DFT results

We ran HSE06 on the (100) surface of LaPtGa3 in I4mm (8.7 Å film) and found that its calculated E_gap is 0.00 eV.
We ran r2SCAN on Al8NbHf3 in R3m, rhombohedral and found that its a is 5.218 Å and its c-axis lattice parameter is 25.59 Å.
When MgPb3S3Se in Cm is calculated with HSE06, the calculated minimum direct energy gap is 1.757 eV.
When the (100) surface plane of BiYSe in P4/nmm, tetragonal (thickness t = 10.6 Å) is calculated with HSE06 (remark: doubtful), the average DOS within approximately ±0.2 eV of the Fermi level is 0.220 states/eV per atom.
When an antimony-for-germanium substitution in GeSi7 in R-3m, rhombohedral (biaxial ε∥ = +0.8% in (0001) ({111} in cubic indices), 1/4 substitution) is calculated with PBEsol, the a is 4.953 Å, the c-axis lattice parameter is 25.22 Å, the average of the 6 shortest interatomic distances from the doping site is 2.708 Å and the lattice volume change on a per-atom basis is 1.699 %.
We ran PBEsol on a chromium-for-manganese substitution (site 1 of 3) in GaMn in R-3m, rhombohedral (sublattice concentration 1/13) (remark: doubtful) and found that its ΔE_sub is -0.04 eV.
When a fluorine-for-oxygen substitution (site 2 of 4) in Al2SrO4 in P6_3, hexagonal (sublattice concentration 1/24) is calculated with r2SCAN (remark: doubtful), the net spin magnetic moment per cell is 0.249 μB and the maximum local spin moment is 0.004 μB.
When SnMn2ZnO6 in R3, rhombohedral is calculated with SCAN0 (remark: doubtful), the calculated widest DOS gap near the Fermi level EF is 2.200 eV.
We ran r2SCAN+D3(BJ)+SOC on the (10-10) surface of Y3PtAl3Ge2 in P-62m (12.0 Å film) and found that its WF is 2.99 eV.
We ran r2SCAN+SOC on the (100) surface plane of SnCu2Sc2 in P4/mbm, tetragonal (thickness t = 7.1 Å) and found that its WF is 3.54 eV.
When the (010) surface plane of Bi3PS3 in P2_1/m, monoclinic (thickness t = 4.1 Å) is calculated with PBEsol, the calculated E_gap is 0.98 eV.
When NbFeBa2O6 in Fm-3m, cubic is calculated with MGGAC (remark: not the ground state), the maximum local spin moment is 4.199 μB.
We ran PBEsol on the (010) surface plane of Ti2Hf3C5 in Immm, orthorhombic (thickness t = 9.0 Å) and found that its surface formation energy is 1.88 J/m^2.
When Ni3PdTiZr2P4 in Pm, monoclinic is calculated with PBEsol, the ΔEf is -1.04 eV atom⁻¹.
When NiCo3Fe3 in I4mm, tetragonal is calculated with PBEsol, the magnetic moment is 1.80 μB/atom.
When a film, in (100) orientation, of Ag2Au8Sc (thickness: approx. 14 Å, indexing: ordered cell) is calculated with vdW-DF-cx (remark: doubtful), the average DOS within approximately ±0.2 eV of the Fermi level is 0.288 states/eV per atom.